First-principles data

We ran r2SCAN meta-GGA on tetragonal Ag1 Rh1 Ti4 [P4/mmm] and found that its lattice constant a is 3.019 Å, its lattice constant c is 10.69 Å, its density is 6.856 g/cm³, its mean distance to the nearest neighbour is 2.746 Å and its shortest distance between two atoms is 2.671 Å.